DFT results

[PET-OMAD-S (machine-learned potential)] YNi3Al4 intermetallic (space group #229): highest zone-centre vibration of the computed cell = 427.3 cm⁻¹
[rVV10] GaAlTe2Se (space group #36): highest zone-centre vibration of the computed cell = 273.5 cm⁻¹, energy of mixing from GaAlSe3 and GaAlTe3 in the Cmc21 structure = 8.809 meV/atom
[HSE06 hybrid DFT] CsRbCdZnF6 (space group #216): highest zone-centre vibration of the computed cell = 466.5 cm⁻¹, energy of mixing from Rb2CdZnF6 and Cs2CdZnF6 in the Fm-3m structure = 2.375 meV/atom
[HSE06 hybrid DFT] BaSrAu2Si4P6 (space group #6): highest zone-centre vibration of the computed cell = 519.8 cm⁻¹, energy of mixing from BaAuSi2P3 and SrAuSi2P3 in the P21/m structure = 2.282 meV/atom
[r2SCAN meta-GGA] zirconium titanium sulfide Zr3TiS8 (space group #1): highest zone-centre vibration of the computed cell = 398.6 cm⁻¹, energy of mixing from TiS2 and ZrS2 in the P21/c structure = 13.20 meV/atom
[DFT (PBEsol)] indium gallium phosphide In3GaP4 (space group #215): highest zone-centre vibration of the computed cell = 327.4 cm⁻¹, energy of mixing from InP and GaP in the F-43m structure = 15.90 meV/atom
[MACE-MPA-0+D3(BJ) (machine-learned potential)] magnesium vanadium oxide MgVO2 (space group #12), +2% uniaxial strain along [100]: highest zone-centre vibration of the computed cell = 476.5 cm⁻¹, energy relative to the unstrained cell = 2.492 meV/atom, uniaxial stress, positive in tension = 3.823 GPa
[r2SCAN+rVV10] CdCN2 (space group C2/m): highest zone-centre vibration of the computed cell = 2047 cm⁻¹
[DFT (PBEsol)] In2Ga2AsP3 (space group #160): highest zone-centre vibration of the computed cell = 457.7 cm⁻¹, energy of mixing from InGaP2 and InGaAs2 in the R-3m structure = 2.462 meV/atom
[PET-MAD-S 1.6 (machine-learned potential)] Ga2SbTe4 (space group #87): highest zone-centre vibration of the computed cell = 231.4 cm⁻¹
[HSEsol] ZrScFePd intermetallic (space group #139) (remark: doubtful): highest zone-centre vibration of the computed cell = 252.0 cm⁻¹, energy of mixing from Zr2FePd and Sc2FePd in the P4/mmm structure = -50.78 meV/atom
[r2SCAN meta-GGA] Cs5AuSOSe (space group #99): highest zone-centre vibration of the computed cell = 563.2 cm⁻¹
[r2SCAN+rVV10] cesium thallium zirconium bromide CsTlZrBr6 (space group #146): highest zone-centre vibration of the computed cell = 228.1 cm⁻¹
[N12] MgCd2ZnSe4 (space group Cm): highest zone-centre vibration of the computed cell = 290.2 cm⁻¹
[WC] zincblende magnesium telluride: highest zone-centre vibration of the computed cell = 293.6 cm⁻¹
[r2SCAN+rVV10] Pt2GeO6 (space group #12): highest zone-centre vibration of the computed cell = 635.5 cm⁻¹
[PET-OMAD-S (machine-learned potential)] MgZn2SeTe2 (space group #119): highest zone-centre vibration of the computed cell = 291.9 cm⁻¹
[DFT (PBEsol)] cadmium mercury selenide Cd3HgSe4 (space group #215): highest zone-centre vibration of the computed cell = 183.5 cm⁻¹, energy of mixing from CdSe and HgSe in the F-43m structure = 3.585 meV/atom
[SevenNet-l3i5 (machine-learned potential)] iron nickel cobalt germanide FeNiCo2Ge8 (space group #71) (remark: doubtful: it relaxed to a cell whose proportions differ from the given one's by over 8%): highest zone-centre vibration of the computed cell = 335.3 cm⁻¹, energy of mixing from FeCoGe4 and NiCoGe4 in the Cmmm structure = 4.259 meV/atom
[r2SCAN meta-GGA] beryllium cadmium selenide BeCdSe2 (space group #5): highest zone-centre vibration of the computed cell = 487.5 cm⁻¹
[HSE06 hybrid DFT] SrCaPb2TeSe3 (space group #6): highest zone-centre vibration of the computed cell = 184.9 cm⁻¹
[PET-MAD-S 1.6+D3(BJ) (machine-learned potential)] BiSbS2F2 (space group #31): highest zone-centre vibration of the computed cell = 343.5 cm⁻¹
[r2SCAN meta-GGA] manganese aluminum gallium silicide Mn6AlGa2Si3 (space group #71) (remark: doubtful): highest zone-centre vibration of the computed cell = 370.3 cm⁻¹, energy of mixing from Mn2AlSi and Mn2GaSi in the I4/mmm structure = -0.497 meV/atom
[PET-MAD-S 1.6 (machine-learned potential)] vanadium copper rhenium arsenide V4CuRe3As4 (space group #107): highest zone-centre vibration of the computed cell = 352.4 cm⁻¹
[HSE06 hybrid DFT] SnPbGe3Si3 (space group #6): highest zone-centre vibration of the computed cell = 376.5 cm⁻¹, energy of mixing from Sn2Ge3Si3 and Pb2Ge3Si3 in the Amm2 structure = 1.783 meV/atom
[r2SCAN+D3(BJ)-ATM] lutetium scandium aluminum oxide LuScAl2O6 (space group #146): highest zone-centre vibration of the computed cell = 749.3 cm⁻¹, energy of mixing from LuSc3O6 and LuAl3O6 in the R3 structure = -24.37 meV/atom
[HSE06+D3(BJ)] ScAsS4 (space group #2): highest zone-centre vibration of the computed cell = 475.7 cm⁻¹
[rVV10] Sr2SBr2 (space group #12): highest zone-centre vibration of the computed cell = 224.8 cm⁻¹
[PET-MAD-S 1.6 (machine-learned potential)] InGaAl2N3As (space group #6): highest zone-centre vibration of the computed cell = 605.7 cm⁻¹, energy of mixing from Ga2Al2N3As and In2Al2N3As in the Pm structure = 47.43 meV/atom
[HSE06 hybrid DFT] LiCu2VSe2S2 (space group #3): highest zone-centre vibration of the computed cell = 479.4 cm⁻¹, energy of mixing from LiCu2VSe4 and LiCu2VS4 in the P-42m structure = -2.048 meV/atom
[r2SCAN meta-GGA] Ag2ZnGeSeS3 (space group #8): highest zone-centre vibration of the computed cell = 366.9 cm⁻¹, energy of mixing from Ag2ZnGeS4 and Ag2ZnGeSe4 in the I-42m structure = 1.736 meV/atom
[r2SCAN+D3(BJ)] Bi2Se2BrCl (space group #6): highest zone-centre vibration of the computed cell = 187.3 cm⁻¹